Calculated properties

## monoclinic In4Se5S3 (Cm, #8), Cm order with 52% unlike pairs
vdW-DF2 results
remark: doubtful: it includes the strain energy of another functional's geometry
total energy with respect to the Cm configuration with 44% unlike-atom pairs: -3.081 meV/atom

## trigonal B2SbAs (P3m1, #156)
HSEsol results
remark: doubtful: it includes the strain energy of another functional's geometry
total energy with respect to the Cm configuration with 44% unlike-atom pairs: 11.13 meV/atom

## monoclinic HfZr2S2Te3Se (Cm, #8), Cm order with 38% unlike pairs
r2SCAN results
remark: doubtful: it includes the strain energy of another functional's geometry
total energy with respect to the Cm configuration with 44% unlike-atom pairs: -5.194 meV/atom

## monoclinic Ga2AlN3 (Cm, #8), Cm order with 50% unlike pairs
LDA results
total energy with respect to the Cm configuration with 44% unlike-atom pairs: -2.579 meV/atom

## monoclinic Zn2SSe (Cm, #8)
AM05 results
remark: doubtful: it includes the strain energy of another functional's geometry
total energy with respect to the Cm configuration with 44% unlike-atom pairs: 1.096 meV/atom